DFT results

Q: What does RPBE//rev-vdW-DF2 give for the loss of one O atom from adsorbed CH<sub>2</sub>CHCHCH<sub>2</sub>O to the Ru(0001) surface, leaving CH<sub>2</sub>CHCHCH<sub>2</sub>* and O*?
A: The transition-state energy relative to the adsorbed reactant is 0.70 eV.

Task: estimate the rev-vdW-DF2 result for CH<sub>3</sub>CH<sub>2</sub>CH<sub>2</sub>* → CH<sub>3</sub>CH<sub>2</sub>CH* + H* on the Si/Ti-terminated C54-TiSi<sub>2</sub>(131) surface (lattice parameters a < b < c) (remark: this method missed its lab check).
Answer: transition-state energy relative to the adsorbed reactant 0.75 eV

Task: estimate the rev-vdW-DF2 result for the reaction C2* → 2 C* on Ni-terminated δ-Ni2Si(100) (axes b < a < c) (remark: this method missed its lab check; the surface itself rearranges).
Answer: transition-state energy relative to the adsorbed reactant 2.22 eV

Q: What does optB88-vdW//rev-vdW-DF2 give for the reaction SiF* → F* + Si* on W(110) (remark: the same calculation in rev-vdW-DF2 missed its lab check)?
A: The transition-state energy relative to the adsorbed reactant is 0.95 eV.

Q: What does RPBE//rev-vdW-DF2 give for surface decomposition of CH<sub>2</sub>C(CH)C(CH<sub>2</sub>)CH<sub>2</sub>* to CH<sub>2</sub>C(C)C(CH<sub>2</sub>)CH<sub>2</sub>* + H* on the Al termination of RuAl(100)?
A: The transition-state energy relative to the adsorbed reactant is 1.63 eV.

Task: estimate the RPBE//rev-vdW-DF2 result for Al(CH<sub>3</sub>)ClF(a) → Al(CH<sub>3</sub>)F(a) + Cl(a) on RhAl(110)-Al/Rh.
Answer: transition-state energy relative to the adsorbed reactant 0.20 eV and transition-state energy relative to the gas-phase reactant -0.78 eV

Task: estimate the optB88-vdW//rev-vdW-DF2 result for scission of surface-bound CHCC into surface-bound CH and C2 on Cu(111) (remark: the same calculation in rev-vdW-DF2 missed its lab check).
Answer: transition-state energy relative to the adsorbed reactant 1.80 eV

Task: estimate the RPBE//rev-vdW-DF2 result for Al(CH<sub>3</sub>)<sub>2</sub>Cl<sub>2</sub>(a) → Al(CH<sub>3</sub>)<sub>2</sub>Cl(a) + Cl(a) on NiAl(110)-Al/Ni.
Answer: transition-state energy relative to the adsorbed reactant 0.45 eV